DFT results

[SevenNet-0 (machine-learned potential)] TaPdZn2 (P4/mmm, No. 123) (remark: doubtful: it relaxed to a cell whose proportions differ from the given one's by over 8%): lowest zone-center optical phonon frequency (negative if imaginary) = 82.57 cm-1
[MACE-MPA-0+D3(BJ) (machine-learned potential)] K2PbSn2Se4 (C2/m): lowest zone-center optical phonon frequency (negative if imaginary) = 37.09 cm-1
[PET-OMAD-S (machine-learned potential)] BaSrIrGa (R3m): lowest zone-center optical phonon frequency (negative if imaginary) = 58.52 cm-1
[DFT-PBEsol] Zr3TaN2 (Cmcm, No. 63): lowest zone-center optical phonon frequency (negative if imaginary) = -33.41 cm-1
[DFT-PBEsol] Ba5RhAu2 (Pbam, No. 55): lowest zone-center optical phonon frequency (negative if imaginary) = 22.89 cm-1
[DFT-PBEsol] Rh2Co3Ni (P3m1): lowest zone-center optical phonon frequency (negative if imaginary) = 77.48 cm-1
[DFT-PBEsol] Sc6FeZn5 (Immm): lowest zone-center optical phonon frequency (negative if imaginary) = 61.14 cm-1
[DFT-PBEsol] Hf2Ir (I4/mmm, No. 139): lowest zone-center optical phonon frequency (negative if imaginary) = 115.7 cm-1
[PET-OMAD-S (machine-learned potential)] CsLuTe2 (R-3m): lowest zone-center optical phonon frequency (negative if imaginary) = 50.95 cm-1
[MACE-MPA-0 (machine-learned potential)] CdSbO2Cl (P2_1/m, No. 11): lowest zone-center optical phonon frequency (negative if imaginary) = 66.52 cm-1
[SevenNet-l3i5 (machine-learned potential)] BaMnWO6 (P312): lowest zone-center optical phonon frequency (negative if imaginary) = 80.18 cm-1
[SevenNet-0 (machine-learned potential)] CaMgSc2Zn4 (R-3m): lowest zone-center optical phonon frequency (negative if imaginary) = 67.91 cm-1
[PET-OMat-S (machine-learned potential)] La3PdGe3 (Imm2, No. 44): lowest zone-center optical phonon frequency (negative if imaginary) = 36.98 cm-1
[DFT-PBEsol] CoSn8 (P-62m, No. 189): lowest zone-center optical phonon frequency (negative if imaginary) = 41.95 cm-1
[DFT-PBEsol] Co2GaGe2 (P-3m1, No. 164): lowest zone-center optical phonon frequency (negative if imaginary) = 140.6 cm-1
[DFT-PBEsol] La2GaAl5 (Amm2): lowest zone-center optical phonon frequency (negative if imaginary) = 103.6 cm-1
[DFT-PBEsol] MgAgSn (F-43m, No. 216): lowest zone-center optical phonon frequency (negative if imaginary) = 140.5 cm-1
[DFT-PBEsol] Ti2SnN (P6_3/mmc, No. 194): lowest zone-center optical phonon frequency (negative if imaginary) = 70.40 cm-1
[DFT-PBEsol] KNaGe2As2 (P3m1): lowest zone-center optical phonon frequency (negative if imaginary) = 42.61 cm-1
[DFT-PBEsol] BaNi2Ge (P6_3/mmc, No. 194): lowest zone-center optical phonon frequency (negative if imaginary) = 32.82 cm-1
[DFT-PBEsol] Fr2TeS2 (Cmc21): lowest zone-center optical phonon frequency (negative if imaginary) = 28.05 cm-1
[DFT-PBEsol] La2CrGa6 (Fm-3m, No. 225) (remark: not the ground state): lowest zone-center optical phonon frequency (negative if imaginary) = 84.20 cm-1
[PET-OMat-S (machine-learned potential)] Co3PtNi2 (C2/m, No. 12): lowest zone-center optical phonon frequency (negative if imaginary) = 108.6 cm-1
[PET-MAD-S 1.6 (machine-learned potential)] ordered PdIn0.5Ga0.5 (P4/mmm, No. 123): lowest zone-center optical phonon frequency (negative if imaginary) = 77.46 cm-1
[DFT-PBEsol] LaSc2Ga4 (Immm, No. 71): lowest zone-center optical phonon frequency (negative if imaginary) = 76.10 cm-1
[PET-MAD-S 1.6 (machine-learned potential)] AgInSeTe (Cc, No. 9): lowest zone-center optical phonon frequency (negative if imaginary) = 26.38 cm-1
[DFT-PBEsol] LaNiO6I (P312, No. 149): lowest zone-center optical phonon frequency (negative if imaginary) = 120.0 cm-1
[DFT-PBEsol] PbGeTeO6 (P312, No. 149): lowest zone-center optical phonon frequency (negative if imaginary) = 78.66 cm-1
[PET-OMat-S (machine-learned potential)] MgHfZn2 (Fm-3m, No. 225): lowest zone-center optical phonon frequency (negative if imaginary) = 136.9 cm-1
[PET-MAD-S 1.6 (machine-learned potential)] BaCuSi (P2_13, No. 198): lowest zone-center optical phonon frequency (negative if imaginary) = 68.73 cm-1
[DFT-PBEsol] ordered In0.5Al0.5S (I4/mcm, No. 140): lowest zone-center optical phonon frequency (negative if imaginary) = 48.33 cm-1
[DFT-PBEsol] Y3Sc2InN6 (C2/m, No. 12): lowest zone-center optical phonon frequency (negative if imaginary) = -48.92 cm-1